Simulation summary

Q: What does r2SCAN+rVV10 give for the (100) face of Cu₂K₂Te₄Zr (space group Fmm2, no. 42)?
A: The surface energy is 0.22 J/m².

When SiC (P63mc) is measured, the formation enthalpy is -66.6 kJ/mol (4H).
Q: What does r2SCAN meta-GGA give for 4H-SiC (space group P63mc)?
A: The energy of formation is -0.29 eV per atom.

Task: estimate the r2SCAN+D4 result for Rh2Cu (space group P-3m1).
Answer: net moment 0.00 μB per atom

Q: What does r2SCAN+rVV10 give for As₁₆In₈Mg₃Sn₄Ti (space group I4̄m2, no. 119)?
A: The largest atomic moment is 1.26 μB, the magnetisation is 0.00 T and the lead of parallel spins over the best other order is -9 meV per magnetic atom.

Task: estimate the r2SCAN meta-GGA result for the (11-20) surface of Ba3Cr2S6 (space group R-3c).
Answer: surface energy 0.60 J/m²

Task: estimate the r2SCAN meta-GGA result for the (101) face of Ge₃IrSr (space group I4mm, no. 107).
Answer: surface energy 1.01 J/m²

Q: What does r2SCAN+rVV10 give for Bi₂₄NbSb₇Se₄₈ (space group P1, no. 1)?
A: The energy of formation is -0.38 eV per atom.

Q: What does HSE06 hybrid DFT give for langasite-type Ga₅La₃O₁₄Sn?
A: The net moment is 0.00 μB per atom.

Task: estimate the a hydrogen-like model (on r2SCAN's band mass) result for gallium in an interstitial position in Ag₂CuPSe₄ (space group I4̄, no. 82) (remark: a hydrogen-like estimate).
Answer: defect's donor level, below the conduction-band bottom 0.01 eV

Task: estimate the r2SCAN+rVV10 result for the (0001) surface of Gd2AsI2 (space group P-3m1).
Answer: surface energy 0.12 J/m²

Q: What does r2SCAN meta-GGA give for the (011) face of NiO₆Sr₂Te (space group P1̄, no. 2)?
A: The surface energy is 1.11 J/m².

Task: estimate the r2SCAN meta-GGA result for BaCuScTe₃ (space group Cmcm, no. 63).
Answer: shear modulus 24 GPa and Young's modulus 59 GPa

Q: What does r2SCAN+U give for MgO₈V₄ (space group Imm2, no. 44)?
A: The net moment is 0.00 μB per atom.

Task: estimate the r2SCAN meta-GGA result for the (111) face of HgPd (space group P2₁3, no. 198).
Answer: surface energy 0.89 J/m²

Task: estimate the r2SCAN meta-GGA result for Ti2Si2O7 (space group C2/m).
Answer: volume 11.0 Å³ per atom

Task: estimate the r2SCAN meta-GGA result for Ca₂Mo₃O₈ (space group Cm, no. 8).
Answer: calculated band gap 0.82 eV

Task: estimate the r2SCAN (on a learned potential's structures, which DFT didn't relax again where its forces were small, with any size correction from that potential's own relaxations) result for Co2SiO4 (space group Imma) (ion: Cu, by: interstitial, directions: 1).
Answer: migration barrier for interstitial Cu along the easiest path 1.001 eV

In experiments on Fe2O3 (R-3c), the density is 5.3 g/cm³ (haematite, specific gravity) and the cohesive energy is 2402 kJ/mol (atomisation enthalpy at 298 K, from tabulated formation and atomisation enthalpies, thermochemical cycle).
Task: estimate the r2SCAN+rVV10 result for alpha-iron(III) oxide (space group R3̄c, no. 167).
Answer: density 5.36 g/cm³ and cohesive energy 5.41 eV/atom

Q: What does r2SCAN meta-GGA give for the (010) surface of Lu7Pd2Te2 (space group Imm2)?
A: The surface energy is 0.93 J/m².

Task: estimate the r2SCAN meta-GGA result for the (001) face of La₅RuTe₄ (space group I4/m, no. 87) (remark: on (001), with the saddle 0.07 eV below the gas).
Answer: barrier to splitting gaseous H2 in r2SCAN 0 eV

Task: estimate the r2SCAN meta-GGA result for the (310) face of Mn₅Si (space group C2/m, no. 12).
Answer: surface energy 1.48 J/m²

Q: What does HSE06 hybrid DFT give for Ag₂CdSe₃SiTe (space group Cm, no. 8)?
A: The calculated band gap is 1.18 eV.

Task: estimate the r2SCAN+rVV10 result for a neutral vacant tellurium site in AsInTeZn (space group Pmn2₁, no. 31).
Answer: change of the net moment by a vacancy 0.00 μB

Q: What does HSEsol give for AuGaO₄₈Ti₁₆Zn₁₄ (space group R3, no. 146)?
A: The calculated band gap with spin-orbit coupling is 3.06 eV, the density is 5.62 g/cm³ and the energy above competing phases is 74 meV/atom.